monoclinic HfO2 [P21/c], F on O's site next to interstitial F, charge -1, spin 1/2, on the O site with 3 Hf at a mean 2.08 Å, about C1 symmetry, nucleus: Hf with 7 O at 2.05 to 2.26 Å, 3.42 Å from the atom with the most spin by DD-PBE0 on HSE06 geometries (remark: hardly checked against measurements for such a metal; the orbital term is left out, and may be large; the isotropic part lacks core polarization) → isotropic component of the ¹⁷⁷Hf hyperfine tensor 22.3 MHz, ¹⁷⁷Hf dipolar HFC A_dip (A∥ = A_iso + 2A_dip) -0.57 MHz
HfZrO4 [Pc], vacancy of O next to a vacancy of O, polar orthorhombic phase, Hf and Zr in alternate (001) planes, charge -1, spin 1/2, on the O site with 2 Hf and 2 Zr at a mean 2.19 Å and the O site with 2 Hf and 2 Zr at a mean 2.19 Å, about C1 symmetry, nucleus: Hf with 6 O at 2.04 to 2.23 Å, 3.86 Å from the atom with the most spin by DD-PBE0 on HSE06 geometries (remark: hardly checked against measurements for such a metal; this charge is never the stable one; the isotropic part lacks core polarization) → isotropic component of the ¹⁷⁷Hf hyperfine tensor 51.9 MHz, ¹⁷⁷Hf dipolar HFC A_dip (A∥ = A_iso + 2A_dip) 4.27 MHz
HfSiO4 [I41/amd], vacancy of Si, charge -3, spin 1/2, about Cs symmetry, nucleus: Hf with 8 O at 1.97 to 2.42 Å, 2.13 Å from the atom with the most spin by HSE (remark: this charge is never the stable one; the isotropic part lacks core polarization) → isotropic component of the ¹⁷⁷Hf hyperfine tensor 0.72 MHz, ¹⁷⁷Hf dipolar HFC A_dip (A∥ = A_iso + 2A_dip) 1.47 MHz